binary-encounter-Bethe (BEB) theory on Hartree-Fock orbitals with an ωB97M-V threshold gives gaseous Y(iPr-fmd)2 (name: bis(N,N'-diisopropylformamidinato)yttrium) (remark: not checked against measurements; Hartree-Fock's electronic state may differ from DFT's) a total electron-impact ionization cross section at 8 eV of 2.94 Å², a total electron-impact ionization cross section at 10 eV of 4.19 Å², a total electron-impact ionization cross section at 12 eV of 5.45 Å², a total electron-impact ionization cross section at 15 eV of 9.00 Å², a total electron-impact ionization cross section at 20 eV of 18.4 Å² and a total electron-impact ionization cross section at 30 eV of 32.7 Å².
LAK + Boltzmann transport with a constant relaxation time predicts that hexagonal Ni₁₂Lu₂P₇ (P6̄, no. 174) (r2SCAN structure) (remark: the same calculation in r2SCAN missed its lab check on Hall coefficients for a constant mean free path; a component's sign depends on the scattering that is assumed; so anisotropic that a polycrystal's value can lie far from the mean) has an ordinary low-field Hall coefficient R_H for B ∥ a at 295 K (negative for electrons) of 0.977 ×10⁻¹⁰ m³/C, a weak-field ordinary Hall constant at 295 K for a c-axis field (positive if hole-like) of 9.94 ×10⁻¹⁰ m³/C and an ordinary ⟨R_H⟩ (295 K, B → 0, orientation average) of 3.97 ×10⁻¹⁰ m³/C.
r2SCAN on r2SCAN+rVV10 geometries gives a surface O atom (bonded to 3 Hf, and to Mo of the adsorbate; 1.2 Å below the adsorbate-free surface's top heavy atom) beside the adsorbed product of the step O-MoF5* + H2O → O-MoF4(OH)* + HF (earlier: MoF6 binds at O-H and loses F as HF) on hydroxylated m-HfO₂(1̄11) with terminal and bridging OH coverages of 2.3 and 2.3 nm⁻² (coverage 0.76 per nm²) (remark: the product may have lower forms) an initial-state Bader charge of O (no core hole) of -1.22 e and a Bader charge of O with the core hole (hole charge included) of -0.79 e.
hybrid DFT (HSE06) predicts that tetragonal argentic oxide (P4₂/mmc, no. 131) (r2SCAN structure) has a resistivity–mean free path product for transport along a, constant-λ approximation of 24.0 ×10⁻¹⁶ Ω m², a ρ₀λ product along c (constant mean free path approximation) of 14.5 ×10⁻¹⁶ Ω m² and a ρλ (constant λ, from direction-averaged σ) of 19.7 ×10⁻¹⁶ Ω m².
DD-RSH-CAM predicts that a substitutional hafnium impurity at the gallium site in zinc-blende gallium(III) antimonide (F4̄3m, no. 216) (remark: an unsure finite-size correction; a charge may not be stable; this method missed its lab check on levels) has a zero-phonon line (ZPL) for hole capture at q = 0 of 0.55 eV.
DFT-LDA gives polar o-ZrO₂ with 6.25% of the cations replaced by Te (stress-free, one quasi-random Zr30Te2O64 cell) an average low-frequency dielectric constant at constant strain of 25.6, an ε_11^S (static, a = long axis) of 23.1, a clamped static relative permittivity along b of 28.1 and a static relative permittivity ε_r along the polar c-axis at constant strain of 25.6.
PBEsol ΔSCF on r2SCAN+rVV10 geometries predicts that a C atom (in C13H17HfO; bonded to H, 2 C and Hf; one of 8 alike) of the adsorbed product of the step O-H* + Hf(MeCp)2Me(OMe) → O-Hf(MeCp)2(OMe)* + CH4 on α-cristobalite SiO₂ (101) with silanol number α_OH = 4.9 nm⁻² (single silanols) (coverage 0.61 per nm²) (remark: its lab check passed, but had no case like this; the product may have lower forms) has a C 1s core ionization energy (relative to the vacuum level of the surface with no adsorbate, calibrated using one experimental peak) of 290.16 eV.
PBE0-D3(BJ)/SMD//B3LYP-D4 with no outer waters gives the substitution step from [WO₂(H₃SiO₄)(OH)(H₂O)₂] + H₄SiO₄ to [WO₂(H₃SiO₄)₂(H₂O)₂] + H₂O in water (ligand, in any protonation state: silicate) (remark: not checked against measurements, and ωB97M-V/SMD's mean absolute error on binding constants is 8.1 log units) a logarithm of the equilibrium constant (log_10 K) at 25 °C of 0.6.
ωB97X-D3(BJ) predicts that gaseous CH2=CMeCOOMe⁺ (doublet, cation of: methyl methacrylate) has a Hirshfeld group charge of CH₂ of 0.34 e, a minimum Hirshfeld spin population on a single CH₃ group of 0.00, a maximum Hirshfeld α − β electron population of any one CH₃ group of 0.06, a min. Hirshfeld spin on one O atom of 0.00, a highest oxygen atomic spin population (Hirshfeld) of 0.32 and a lowest Hirshfeld spin population on one C atom that bears no H of 0.02.
DFT-LDA predicts that tetragonal (P42/nmc) ZrO2 with Ge on 6.25% of the cation sites (clamped to the polar phase's (001) plane at +1% biaxial strain, in its own lowest orientation, one quasi-random Zr30Ge2O64 cell) (remark: not checked against measurements; the tetragonal cell is distorted, and is tetragonal only on average) has a mean high-frequency relative permittivity of 5.39.
DFT (PBEsol) gives orthorhombic BiCu (Pmma, no. 51) (r2SCAN structure, axes b < a < c) (remark: without dispersion, so weakly bound layers or chains may lie too far apart) a ballistic conductance per unit area across the (001) plane of 0.139 ×10¹⁵ S/m², a ballistic conductance per unit area across the (100) plane of 0.527 ×10¹⁵ S/m², a ballistic conductance per unit area across the (010) plane of 0.417 ×10¹⁵ S/m², a ballistic conductance per unit area across the (110) plane of 0.468 ×10¹⁵ S/m², a ballistic conductance per unit area across the (101) plane of 0.460 ×10¹⁵ S/m² and a ballistic conductance per unit area across the (011) plane of 0.385 ×10¹⁵ S/m².
DFT (r2SCAN) gives a pair made of a substitutional carbon impurity at the nitrogen site and a substitutional oxygen impurity at the nitrogen site in 2H-aluminium nitride (in its lowest form at each charge) (remark: not checked against measurements) a defect relaxation volume for q = 0 of 3.1 Å^3, a biaxial strain coefficient of the formation energy, (001) plane, tensile strain positive, charge state q = 0 of -77 meV/%, a dE_f/dε for uniaxial stress ∥ [100] (ε > 0 in tension, q = 0, min. over orientations) of -30 meV/% and a rate of change of the formation energy with uniaxial-stress tensile strain along [100], q = 0, highest value over orientations of -22 meV/%.
DFT (PBEsol) predicts that perovskite SrTiO₃:Ca (4 Ca_Sr per 8 f.u.) (one quasi-random cell, (001) film at 0% biaxial strain, space group Pm, pseudocubic axes a ≤ b, single domain at 0 K and fixed strain) (remark: the same calculation in r2SCAN+rVV10 missed its lab check; the perovskite cell's tilts and polarity may come from its cation order; for one orientation of the dopants; the cell is polar, so this may be a frozen ferroelectric's response; omits the quantum motion that keeps real SrTiO3 non-polar) has a mean static relative permittivity of 146, a static relative permittivity along the film normal of 172, a static k-value in the a direction of 51.1, a total (electronic + ionic) dielectric constant along b of 215 and an ε_c(0) of 172.
RPBE//rev-vdW-DF2 gives HCl* on Rh(111) (remark: the same calculation in rev-vdW-DF2 missed its lab check) an adsorption energy (negative values indicate binding) of 0.16 eV.
hybrid DFT (HSE06) gives nitrogen in an interstitial position in monoclinic ordered Hf₀.₅Zr₀.₅O₂ (Pc, no. 7) (polar orthorhombic phase, Hf and Zr in alternate (001) planes, charge -2, spin 1/2, about C1 symmetry, nucleus: Zr with 7 O at 2.08 to 2.49 Å and 1 N at 2.27 Å, 2.27 Å from the atom with the most spin) (remark: this charge is never the stable one; the isotropic part is numerically unsure by about 3 MHz; the isotropic part lacks core polarization) an isotropic component of the ⁹¹Zr hyperfine tensor of 10.0 MHz.
DFT (r2SCAN) gives a Zn atom (bonded to 4 O; 3.29 Å from the defect) at an O vacancy holding one H (charge +1; as H on metal; the missing O was bonded to 1 In, 1 Ga and 1 Zn; nearest metals Zn at 1.8 Å, Ga at 2.0 Å, In at 2.7 Å, Zn at 3.3 Å and Zn at 3.4 Å) in amorphous In-Ga-Zn oxide (In:Ga:Zn = 5:1:6) (remark: such values missed their lab check; a learned potential made the glass) a zinc-67 quadrupolar coupling C_Q of 43.0 MHz and an electric field gradient asymmetry parameter of 0.53.
DFT (r2SCAN) gives an In atom (bonded to 5 O; to 6 O without the defect; 3.01 Å from the defect) at an O vacancy holding one H (charge +1; as H on metal; the missing O was bonded to 1 In and 3 Zn; nearest metals Zn at 2.0 Å, Zn at 2.1 Å, Zn at 2.4 Å, In at 2.5 Å and In at 3.0 Å) in amorphous In-Ga-Zn oxide (In:Ga:Zn = 3:1:1) (remark: not checked against measurements; a learned potential made the glass; without the cell's charged background, about 0.2 eV higher per unit of positive charge; with the core hole its sign may differ) an In 1s binding energy shift without final-state effects, relative to the In average in the defect-free film of 0.20 eV and an In 1s binding energy shift without final-state effects, relative to the same atom in the absence of the defect of -0.10 eV.
DFT-LDA predicts that the tetragonal (P42/nmc) phase of Hf₀.₅Zr₀.₅O₂ doped with Mg on 3.12% of cation sites, with 1.56% of the O sites vacant for charge compensation (clamped to the polar phase's (111) plane at +2% biaxial strain, in its own lowest orientation, one quasi-random Zr16Hf15MgO63 cell) (remark: not checked against measurements; the tetragonal cell is distorted, and is tetragonal only on average) has a mean high-frequency relative permittivity of 5.24.
rev-vdW-DF2//r2SCAN+rVV10 predicts that the reaction TiI4 → TiI3* + I* on clean Ru(0001) (1.01 nm² cell) (remark: r2SCAN+rVV10 missed its lab check on barriers; a lower path may exist) has an E_TS relative to the separated reactants of -5.52 eV.
LC-ωPBE-D3(BJ)/SMD//B3LYP-D4 with no outer waters predicts that the aqueous conversion of [Hf(C2O4)(OH)4]²⁻ (distorted octahedral, singlet, ligand bound by 2 carboxyl O) to [Hf(C2O4)(OH)4(H2O)]²⁻ (pentagonal bipyramidal, singlet, ligand bound by 2 carboxyl O) (balanced by liquid water; ligand, in any protonation state: oxalate) (remark: not checked against measurements) has a standard Gibbs energy change (ΔG°, 25 °C) of 30.0 kJ mol⁻¹.
DFT-LDA predicts that anatase TiO2 with 1 Pb for Ti and 1 O vacancy in 12 formula units (lowest arrangement found, stress-free) (remark: the same calculation in r2SCAN+rVV10 missed its lab check; the rutile cell is partly reconstructed; the rutile cell can't hold a distortion that may lower it; the anatase cell is partly reconstructed; these methods wrongly put other TiO2 phases below rutile) has an E_rel (rutile reference) of -72.7 meV per formula unit.
DD-PBE0 gives one extra H2O molecule (intact or dissociated into two OH groups) in amorphous In-Ga-Zn-O (In:Ga:Zn = 2:3:1) (mean over sites beside voids) (remark: a learned potential made the glass; not checked against measurements, and a related check on crystals missed) an energy change on splitting the molecule into two hydroxyl groups of -0.60 eV.
DFT (r2SCAN) gives an O atom (bonded to 4 In; 3.81 Å from the defect) at an O vacancy (charge 0; the missing O was bonded to 2 In and 2 Zn; nearest metals Zn at 1.6 Å, Zn at 1.8 Å, In at 1.9 Å, In at 2.8 Å and Zn at 2.9 Å) in amorphous In-Zn oxide (In:Zn = 1:3) (remark: not checked against measurements; a learned potential made the glass; with the core hole its sign may differ) an O 1s binding energy shift without final-state effects, relative to the O average in the defect-free film of -0.06 eV and an O 1s binding energy shift without final-state effects, relative to the same atom in the absence of the defect of -0.09 eV.
LAK on r2SCAN geometries predicts that SiGe (F-43m) with Bi on 3.7% of the Ge sites (8.7×10²⁰ cm⁻³) (ordered alloy, periodic array of neutral dopants, at the undoped r2SCAN lattice, no spin-orbit coupling) (remark: not checked against measurements) has a ratio of free-electron concentration to dopant concentration of 1.